VNi$_2$Al (space group P4/mmm) (+2% biaxial strain in the (001) plane) was studied in HSE06, where its wavenumber of the lowest-lying optical phonon at the Brillouin zone centre (negative if imaginary) equals 166.7 1/cm.